| compound | space group | case | theory | remark | result |
|---|---|---|---|---|---|
| diamond (carbon) | - | Si_C, electrically neutral, 1x10^20 defects/cc | HSE06 (partly with r2SCAN force constants) + T-matrix and Boltzmann transport | the same calculation in r2SCAN missed its lab check | κ_lat at 300 K with boundary scattering (L = 20 nm) 65.3 W m-1 K-1; κ_lat at 300 K with boundary scattering (L = 100 nm) 188 W m-1 K-1; κ_lat at 300 K with boundary scattering (L = 1000 nm) 456 W m-1 K-1 |
| amorphous In-Ga oxide (In:Ga = 2:1) | - | O atom (bonded to 1 In and 2 Ga; 3.87 Å from the defect) at interstitial H (charge -1; as a hydroxyl; nearest metals In at 2.5 Å, Ga at 2.5 Å, In at 2.6 Å, In at 2.6 Å and In at 2.9 Å) | HSE06 on r2SCAN geometries | such values missed their lab check; a learned potential made the glass; it may ionize in a larger cell; metals trap two of the electrons, and in HSE06 such forms are almost never as stable as charge +1; includes a lasting rearrangement of the glass | C_Q(¹⁷O) 4.44 MHz |
| clean (100) surface of TiN | - | reaction [C6H6N]* + Zr(NMe2)4 → NMe2* + [C6H6N]Zr(NMe2)3 (Zr(NMe2)4 = tetrakis(dimethylamido)zirconium) at a full inhibitor layer of aniline (bound by aniline → C6H6N* + ½ H2; 4.5 per nm²), simulation cell cross-section 1.78 nm² | r2SCAN+rVV10 | not checked against measurements; from a constrained structure, not a true saddle; its electronic state is in doubt | energy barrier with respect to the adsorbed state 4.01 eV |
| 3C-silicon carbide | - | Y_C, q = +3, with off-site relaxation of the yttrium atom | GGA-PBEsol | from a small supercell, whose images affect the defect strongly | Y self-force constant along the softest principal axis 7.0 eV/Å²; on-site force constant of Y along the intermediate principal axis 17.6 eV/Å²; on-site force constant of Y along the stiffest direction 28.6 eV/Å² |
| Rh | Fm-3m | C-C pair (interstitial C), 108-site supercell, 4.07 Å apart, sharing 1 host neighbour, each C beside 6 Rh | r²SCAN | not checked against measurements | binding energy E_b (positive values indicate an attractive interaction) -0.310 eV |
| gas-phase ion-pair formation e⁻ + Hacac → CH3C(O)CHC(CH2)OH⁺ (rearranged) + H⁻ + e⁻ | - | parent molecule: acetylacetone (enol) | PBE0-D3(BJ)//ωB97X-D3(BJ) | not checked against measurements | thermodynamic threshold energy at 0 K 11.60 eV |
| gas-phase dissociation HfF4(NHMe2) → HfF4 + HNMe2 | - | - | ωB97M-V//ωB97X-D3(BJ) | not checked against measurements | bond strength (BDE, 0 K) 1.22 eV |
| α-tin monoxide | - | Au_Sn | DD-RSH-CAM | a charge may not be stable; this method missed its lab check | lowest thermodynamically stable charge state -2 e |
| ordinary Hf–O bond in the vicinity of the interface of amorphous HfO2 on amorphous InGaZn4O7 | - | 1.7 Å into the amorphous HfO2 from interface 2, total charge 0, reaction: Hf-O + H2 → Hf-H + H-O | RPBE | one path at one site in one model; not checked against measurements | ΔE_IS vs. neutral site + H2(g) 2.53 eV; energy of the transition state with respect to the neutral site plus free H2 2.82 eV; formation energy of the final state from the neutral site and gas-phase H2 2.26 eV |
| wurtzite GaN with Nd on 16.7% of the cation sites | - | stress-free, one quasi-random Ga40Nd8N48 cell | r2SCAN+rVV10 | not checked against measurements | static relative permittivity ε_r normal to c at constant strain 11.61; ε_33^S (static) 13.30 |
| B4 zinc oxide | - | F_O-N_O complex, charge +1, spin 1/2, about Cs symmetry, nucleus: O with 4 Zn at 1.93 to 1.98 Å, 3.21 Å from the atom with the most spin, mean of 2 alike | HSE | - | ¹⁷O HFC principal value A_ii (lowest in magnitude) 0.24 MHz; intermediate-magnitude principal value of the ¹⁷O hyperfine tensor 0.38 MHz; ¹⁷O HFC principal value A_ii (greatest in magnitude) -4.97 MHz; core-polarization contribution to the ¹⁷O isotropic hyperfine coupling constant 1.24 MHz |
| c-boron nitride | - | N_i, charge +1, spin 1, about D2d symmetry, nucleus: B with 4 N at 1.49 to 1.57 Å, 1.49 Å from the atom with the most spin, mean of 4 alike | HSE | in a test radical the isotropic part was over 25% off the all-electron value | isotropic ¹¹B hyperfine coupling constant 8.44 MHz; A_dip(¹¹B) (A∥ = A_iso + 2A_dip) 4.39 MHz |
| Pt(PF3)4 adsorbed on Si-terminated PtSi(011) (axes b < a < c) | - | - | detailed balance with unit sticking on r2SCAN+rVV10//rev-vdW-DF2 | the same calculation in rev-vdW-DF2 missed its lab check on binding energies | log10 of the rate constant for desorption in s⁻¹ at 200 °C 10.9; log10 of the rate constant for desorption in s⁻¹ at 300 °C 11.9; log10 of the rate constant for desorption in s⁻¹ at 400 °C 12.6 |
| reaction SeF4⁺(g) → SeF3⁺(g) + F(g) | - | - | ωB97M-V//ωB97X-D3(BJ) | not checked against measurements | dissociation energy D_0 0.24 eV |
| isolated neutral B–Ba atom pair | - | lowest electronic state found, unrestricted calculation | scalar-relativistic r2SCAN | - | expectation value of S² at a separation of 1 Å 0.76; expectation value of S² at a separation of 1.1 Å 0.76; expectation value of S² at a separation of 1.2 Å 0.76; expectation value of S² at a separation of 1.3 Å 0.77; expectation value of S² at a separation of 1.4 Å 0.77; expectation value of S² at a separation of 1.5 Å 0.77 |
| gas-phase reaction SiMe(OMe)3 → SiHMe(OMe)2 + HCHO | - | - | ωB97M(2)//PBE0-D3(BJ) | not checked against measurements | ΔH‡ (298 K), one step 305.8 kJ mol⁻¹ |